First-principles data

KAuCl₂ [C2/m, #12] by GAM (remark: without LO-TO splitting) -> top zone-centre optical mode 284 cm-1
AgCu2Zn3 [P4/mmm] by WC (remark: without LO-TO splitting) -> top zone-centre optical mode 245 cm-1
TiTa₂NbMo₄ [R3̄m, #166] by PBEsol (remark: without LO-TO splitting) -> top zone-centre optical mode 265 cm-1
FeCo₆Ni₂ [Immm, #71] by EAM (force field) (remark: without LO-TO splitting) -> top zone-centre optical mode 274 cm-1
La₄GaSb [C2/c, #15] by PBEsol (remark: without LO-TO splitting) -> top zone-centre optical mode 155 cm-1
PdAuSnSb [P3m1] by PBEsol (remark: without LO-TO splitting) -> top zone-centre optical mode 188 cm-1
CaZnO2 [Pnma] by PBEsol (remark: without LO-TO splitting) -> top zone-centre optical mode 611 cm-1
Ru5Pt4 [I4/mmm] by PBEsol (remark: without LO-TO splitting) -> top zone-centre optical mode 242 cm-1
Pd8AuSn2 [C2/m] by PBEsol (remark: without LO-TO splitting) -> top zone-centre optical mode 215 cm-1
HfTaC2 [P4/nmm] by PET-OMat-S (machine-learned potential) (remark: without LO-TO splitting) -> top zone-centre optical mode 621 cm-1
TaRuGe [P-6m2] by PET-OMAD-S (machine-learned potential) (remark: without LO-TO splitting) -> top zone-centre optical mode 270 cm-1
CoCuSn2 [P-6m2] by PET-OMat-S (machine-learned potential) (remark: without LO-TO splitting) -> top zone-centre optical mode 222 cm-1